Computed values

| Crystal | Space group | Method | Calculated band gap [eV] |
|---|---|---|---|
| Cs2MgBr4 | Pnma, No. 62 | HSE06 | 5.48 |
| CoIr3Be3 | R-3 | r²SCAN | 0.00 |
| Ra2SrBi2 | P-3m1, No. 164 | HSE06 | 0.34 |
| Li2CdGeO4 | Pmn2_1, No. 31 | HSE06 | 4.18 |